Simulation summary

crystal  system  functional  remark  transition level above valence band of Si (+1/0) [eV]
O vacancy with added N near the SiO2/Si(001) interface (model 3)  within non-crystalline SiO2, 0.4 Å from interface no. 1  TASK  one site in one model; the defect moves or rebonds away from this site; its rebonding leaves an atom further out short of a bond; the same calculation in HSE06 missed its lab check  0.53